crystal & symmetry & functional & relative contribution of polar optical phonons to hole scattering in the pure crystal at 300 K [%] & p-type power factor anisotropy at 300 K (AMSET, best-axis peak over worst-axis value at the same doping) & p-type PF_max (AMSET, best axis, 300 K) [μW/(cm K²)] & AMSET electrical conductivity at 300 K for a hole concentration of 10¹⁹ cm⁻³ [S/cm] & AMSET carrier mobility at a p-type doping level of 10¹⁹ cm⁻³ and T = 300 K [cm2/V·s] \\
\hline
Ag$_{3}$CuSi$_{2}$Te$_{6}$ & P-1 & AMSET without the carriers' screening of phonons (r2SCAN's bands fitted to HSE06's, with spin-orbit coupling) & 93 & 3.9 & 7.2 & 101 & 63 \\